Calculated properties

| Formula | Space group | System | Theory | Average DOS within approximately ±0.4 eV of the Fermi level [states/eV per atom] |
|---|---|---|---|---|
| Co3NiSi8 | I4/mmm, #139 | Fe at the Ni position, sublattice concentration 1/4 | DFT-PBE | 0.326 |